DFT-PBEsol run on InBP2 (R3m) finished: DOS(EF) = 0.089 states/eV per atom